First-principles data

r2SCAN gives an ordered alloy with nickel at a site fraction x = 1/16 on the molybdenum sublattice of Mo (#229) (neutral Mo15Ni supercell, space group Pm-3m, uniaxial tension along [100], transverse stresses relaxed) a relative change in volume ΔV/V_0 under 1% tensile strain of 0.4 %, a relative change in volume ΔV/V_0 under 2.5% tensile strain of 1.1 %, a relative change in volume ΔV/V_0 under 5% tensile strain of 2.2 %, a relative change in volume ΔV/V_0 under 7.5% tensile strain of 3.1 %, a relative change in volume ΔV/V_0 under 10% tensile strain of 4.0 % and a relative change in volume ΔV/V_0 under 11.2% tensile strain of 4.2 %.